At the LAK on r²SCAN geometries level, an O atom (bonded to 2 Ga and 1 Zn; 3.58 Å from the defect) at an O vacancy (charge +2; the missing O was bonded to 3 Ga; nearest metals Ga at 2.2 Å, Ga at 2.4 Å, Ga at 2.5 Å, Ga at 2.5 Å and Ga at 2.8 Å) in a-GaZnO (Ga:Zn = 5:1) (remark: such values missed their lab check; a learned potential made the glass; includes a lasting rearrangement of the glass) shows a quadrupole coupling C_Q of ¹⁷O of -4.17 MHz.